DFT results

## Al9Ni2Sr (P6/mmm), r2SCAN structure
r2SCAN+SOC + Boltzmann transport with a constant mean free path results
remark: the same calculation in r2SCAN missed its lab check; the mean Hall coefficient's sign depends on the scattering that is assumed
ordinary low-field Hall coefficient RH for B ∥ a at 295 K (negative for electrons): -1.41 ×10⁻¹⁰ m³/C
low-field ordinary Hall coefficient RH at 295 K for B ∥ c: -1.10 ×10⁻¹⁰ m³/C
direction-averaged ordinary low-field Hall coefficient RH at 295 K (negative for electrons): -1.31 ×10⁻¹⁰ m³/C

## Ni3SrGe2 (P63/mmc), r2SCAN structure
HSE06 + Boltzmann transport with a constant mean free path results
remark: the same calculation in r2SCAN missed its lab check; so anisotropic that a polycrystal's value can lie far from the mean
ordinary low-field Hall coefficient RH for B ∥ a at 295 K (negative for electrons): 5.87 ×10⁻¹⁰ m³/C
low-field ordinary Hall coefficient RH at 295 K for B ∥ c: 0.306 ×10⁻¹⁰ m³/C
direction-averaged ordinary low-field Hall coefficient RH at 295 K (negative for electrons): 4.01 ×10⁻¹⁰ m³/C

## Sr2LiGe3 (Pnnm), r2SCAN structure, axes c < a < b
HSE06 + Boltzmann transport with a constant mean free path results
remark: the same calculation in r2SCAN missed its lab check; so anisotropic that a polycrystal's value can lie far from the mean; numerically unsure, as it hardly conducts in one direction
ordinary low-field Hall coefficient RH for B ∥ a at 295 K (negative for electrons): 1.97 ×10⁻¹⁰ m³/C
ordinary Hall coefficient R0 at 295 K in a weak field parallel to b (negative for electron-like carriers): 16.3 ×10⁻¹⁰ m³/C
low-field ordinary Hall coefficient RH at 295 K for B ∥ c: 25.5 ×10⁻¹⁰ m³/C
direction-averaged ordinary low-field Hall coefficient RH at 295 K (negative for electrons): 14.6 ×10⁻¹⁰ m³/C

## Mo3Y2Si4 (P21/c), r2SCAN structure, axes c < a < b
r2SCAN+SOC + Boltzmann transport with a constant mean free path results
remark: the same calculation in r2SCAN missed its lab check
direction-averaged ordinary low-field Hall coefficient RH at 295 K (negative for electrons): -14.8 ×10⁻¹⁰ m³/C

## Rh3CaB2 (P6/mmm), r2SCAN structure
PBEsol + Boltzmann transport with a constant mean free path results
remark: the same calculation in r2SCAN missed its lab check; a component's sign depends on the scattering that is assumed
ordinary low-field Hall coefficient RH for B ∥ a at 295 K (negative for electrons): -0.950 ×10⁻¹⁰ m³/C
low-field ordinary Hall coefficient RH at 295 K for B ∥ c: 1.95 ×10⁻¹⁰ m³/C
direction-averaged ordinary low-field Hall coefficient RH at 295 K (negative for electrons): 0.017 ×10⁻¹⁰ m³/C

## Mg2Ir5AlB2 (P4/mbm), r2SCAN structure
LAK + Boltzmann transport with a constant relaxation time results
remark: the same calculation in r2SCAN missed its lab check on Hall coefficients for a constant mean free path; a component's sign depends on the scattering that is assumed; so anisotropic that a polycrystal's value can lie far from the mean
ordinary low-field Hall coefficient RH for B ∥ a at 295 K (negative for electrons): 2.21 ×10⁻¹⁰ m³/C
low-field ordinary Hall coefficient RH at 295 K for B ∥ c: 0.979 ×10⁻¹⁰ m³/C
direction-averaged ordinary low-field Hall coefficient RH at 295 K (negative for electrons): 1.80 ×10⁻¹⁰ m³/C

## PdBi2O4 (I4cm), r2SCAN structure
r2SCAN + Boltzmann transport with a constant mean free path results
remark: this method missed its lab check; it has a gap, or nearly one, in some functional, so may be no metal
ordinary low-field Hall coefficient RH for B ∥ a at 295 K (negative for electrons): 11.9 ×10⁻¹⁰ m³/C
low-field ordinary Hall coefficient RH at 295 K for B ∥ c: -59.1 ×10⁻¹⁰ m³/C
direction-averaged ordinary low-field Hall coefficient RH at 295 K (negative for electrons): -11.8 ×10⁻¹⁰ m³/C

## HfSiSe (P4/nmm), r2SCAN structure
r2SCAN+SOC + Boltzmann transport with a constant relaxation time results
remark: the same calculation in r2SCAN missed its lab check on Hall coefficients for a constant mean free path; so anisotropic that a polycrystal's value can lie far from the mean
ordinary low-field Hall coefficient RH for B ∥ a at 295 K (negative for electrons): -15.5 ×10⁻¹⁰ m³/C
low-field ordinary Hall coefficient RH at 295 K for B ∥ c: 3.56 ×10⁻¹⁰ m³/C
direction-averaged ordinary low-field Hall coefficient RH at 295 K (negative for electrons): -9.14 ×10⁻¹⁰ m³/C

## Ru, r2SCAN structure
r2SCAN+SOC + Boltzmann transport with a constant relaxation time results
remark: the same calculation in r2SCAN missed its lab check on Hall coefficients for a constant mean free path
ordinary low-field Hall coefficient RH for B ∥ a at 295 K (negative for electrons): 0.940 ×10⁻¹⁰ m³/C
low-field ordinary Hall coefficient RH at 295 K for B ∥ c: 0.774 ×10⁻¹⁰ m³/C
direction-averaged ordinary low-field Hall coefficient RH at 295 K (negative for electrons): 0.885 ×10⁻¹⁰ m³/C

## ReAl6 (Cmcm), r2SCAN structure, axes b < a < c
r2SCAN + Boltzmann transport with a constant relaxation time results
remark: this method missed its lab check on Hall coefficients for a constant mean free path; the mean Hall coefficient's sign depends on the scattering that is assumed; so anisotropic that a polycrystal's value can lie far from the mean
ordinary low-field Hall coefficient RH for B ∥ a at 295 K (negative for electrons): 0.626 ×10⁻¹⁰ m³/C
ordinary Hall coefficient R0 at 295 K in a weak field parallel to b (negative for electron-like carriers): 0.985 ×10⁻¹⁰ m³/C
low-field ordinary Hall coefficient RH at 295 K for B ∥ c: 0.561 ×10⁻¹⁰ m³/C
direction-averaged ordinary low-field Hall coefficient RH at 295 K (negative for electrons): 0.724 ×10⁻¹⁰ m³/C

## Cu4NaS4 (P-3m1), r2SCAN structure
HSE06 + Boltzmann transport with a constant relaxation time results
remark: the same calculation in r2SCAN missed its lab check on Hall coefficients for a constant mean free path; so anisotropic that a polycrystal's value can lie far from the mean; numerically unsure, as it hardly conducts in one direction
ordinary low-field Hall coefficient RH for B ∥ a at 295 K (negative for electrons): 13.8 ×10⁻¹⁰ m³/C
low-field ordinary Hall coefficient RH at 295 K for B ∥ c: 9.97 ×10⁻¹⁰ m³/C
direction-averaged ordinary low-field Hall coefficient RH at 295 K (negative for electrons): 12.5 ×10⁻¹⁰ m³/C

## ScNiAl2 (Cmcm), r2SCAN structure, axes a < c < b
HSE06 + Boltzmann transport with a constant mean free path results
remark: the same calculation in r2SCAN missed its lab check; a component's sign depends on the scattering that is assumed; so anisotropic that a polycrystal's value can lie far from the mean
ordinary low-field Hall coefficient RH for B ∥ a at 295 K (negative for electrons): 1.37 ×10⁻¹⁰ m³/C
ordinary Hall coefficient R0 at 295 K in a weak field parallel to b (negative for electron-like carriers): 3.92 ×10⁻¹⁰ m³/C
low-field ordinary Hall coefficient RH at 295 K for B ∥ c: 1.41 ×10⁻¹⁰ m³/C
direction-averaged ordinary low-field Hall coefficient RH at 295 K (negative for electrons): 2.23 ×10⁻¹⁰ m³/C

## B33 NiHf, r2SCAN structure, axes a < c < b
r2SCAN+SOC + Boltzmann transport with a constant relaxation time results
remark: the same calculation in r2SCAN missed its lab check on Hall coefficients for a constant mean free path; a component's sign depends on the scattering that is assumed
ordinary low-field Hall coefficient RH for B ∥ a at 295 K (negative for electrons): -3.76 ×10⁻¹⁰ m³/C
ordinary Hall coefficient R0 at 295 K in a weak field parallel to b (negative for electron-like carriers): 0.288 ×10⁻¹⁰ m³/C
low-field ordinary Hall coefficient RH at 295 K for B ∥ c: -2.84 ×10⁻¹⁰ m³/C
direction-averaged ordinary low-field Hall coefficient RH at 295 K (negative for electrons): -2.11 ×10⁻¹⁰ m³/C

## CdRuLa4 (F-43m), r2SCAN structure
r2SCAN+SOC + Boltzmann transport with a constant relaxation time results
remark: the same calculation in r2SCAN missed its lab check on Hall coefficients for a constant mean free path
295 K ordinary Hall coeff. (low field, − for electrons, + for holes): -14.1 ×10⁻¹⁰ m³/C

## Ga9Ni13 (C2/m), r2SCAN structure, axes b < c < a
LAK + Boltzmann transport with a constant mean free path results
remark: the same calculation in r2SCAN missed its lab check
direction-averaged ordinary low-field Hall coefficient RH at 295 K (negative for electrons): -0.506 ×10⁻¹⁰ m³/C

## Au2Sc (I4/mmm), r2SCAN structure
r2SCAN+SOC + Boltzmann transport with a constant mean free path results
remark: the same calculation in r2SCAN missed its lab check; the mean Hall coefficient's sign depends on the scattering that is assumed
ordinary low-field Hall coefficient RH for B ∥ a at 295 K (negative for electrons): -1.09 ×10⁻¹⁰ m³/C
low-field ordinary Hall coefficient RH at 295 K for B ∥ c: 3.19 ×10⁻¹⁰ m³/C
direction-averaged ordinary low-field Hall coefficient RH at 295 K (negative for electrons): 0.338 ×10⁻¹⁰ m³/C